DFT results

formula, space group, method, result
Li5NI2, "Immm, #71", r2SCAN, elastic constant (C11) 64.4 GPa; elastic constant (C12) 17.0 GPa; elastic constant (C13) 7.5 GPa; elastic constant (C22) 40.6 GPa; elastic constant (C23) 13.8 GPa; elastic constant (C33) 41.9 GPa
Na2CrO4, "Cmcm, #63", r2SCAN, elastic constant (C44) 21.4 GPa; elastic constant (C55) 25.6 GPa; elastic constant (C66) 10.6 GPa
Ag3InF8, "P1, #1", r2SCAN, elastic constant (C45) -1.2 GPa; elastic constant (C46) 2.0 GPa; elastic constant (C56) 0.2 GPa
NiAuZn2, I4/mmm, r2SCAN, elastic constant (C11) 186 GPa; elastic constant (C12) 144 GPa; elastic constant (C13) 134 GPa; elastic constant (C33) 193 GPa; elastic constant (C44) 60.6 GPa; elastic constant (C66) 75.8 GPa
CoZn6, "Cmmm, #65", r2SCAN, elastic constant (C11) 176 GPa; elastic constant (C12) 82.5 GPa; elastic constant (C13) 43.0 GPa; elastic constant (C22) 171 GPa; elastic constant (C23) 81.3 GPa; elastic constant (C33) 149 GPa
MoBe12, "I4/mmm, #139", r2SCAN, elastic constant (C11) 406 GPa; elastic constant (C12) -6.7 GPa; elastic constant (C13) 37.6 GPa; elastic constant (C33) 348 GPa; elastic constant (C44) 164 GPa; elastic constant (C66) 137 GPa
WAlP, "I4mm, #107", r2SCAN, elastic constant (C11) 422 GPa; elastic constant (C12) 103 GPa; elastic constant (C13) 100 GPa; elastic constant (C33) 266 GPa; elastic constant (C44) 168 GPa; elastic constant (C66) 190 GPa
Sr2Sb2O2Te3, "C2/m, #12", r2SCAN+rVV10, elastic constant (C46) -1.0 GPa